DFT results

| formula | space group | case | functional | remark | electron work function [eV] |
|---|---|---|---|---|---|
| V2W5 intermetallic | - | thin (001)-oriented layer, approximately 14 Å thick, {310} in cubic notation | DFT-HSE06 | - | 3.90 |
| Ag2Al intermetallic | P21/m | (0 1 0) slab, 8.9 Å thick film | DFT (LDA) | - | 4.51 |
| HfSeTe | P21/m | ultrathin sheet, 2 monolayers | rev-vdW-DF2 | - | 5.04 |
| LaRuCoB2 | I-4m2 | (100) surface, 5.6 Å film | r2SCAN+rVV10 | - | 4.04 |
| (1 0 0) SrNiSiN surface | P4/nmm | 7.5 Å thick film | DFT-r2SCAN | - | 2.93 |
| tantalum tungsten carbide TaWC2 | - | thin (11-20)-oriented layer, ca. 7 Å thick, outermost tantalum exchanged for titanium | HISS | doubtful | 4.48 |
| CaRhBi | Pnma | (010) surface, 7.0 Å film | rev-vdW-DF2 | - | 3.73 |
| hafnium chromium nitride Hf3Cr2N5 | I4/mmm | (1 1 0) slab, 8.8 Å thick film | DFT-r2SCAN | - | 2.55 |
| Zr3Pd2In intermetallic | P4/mmm | (1 1 0) slab, 8.9 Å thick film | DFT-r2SCAN | - | 3.84 |
| Mg4PdBi intermetallic | C2/c | (0 0 1) slab, 7.9 Å thick film | DFT-r2SCAN | - | 3.85 |
| YRh2Zn2 intermetallic | P4/mbm | (1 0 0) slab, 10.8 Å thick film | rev-vdW-DF2 | - | 4.63 |
| MgTiAu4 intermetallic | P4/mmm | (1 1 0) slab, 4.8 Å thick film | DFT-HSE06 | - | 4.52 |